First-principles data

Q: What does PBEsol give for Cd4SeSPo2 [I-4, tetragonal]?
A: The heat of formation is -0.37 eV atom⁻¹.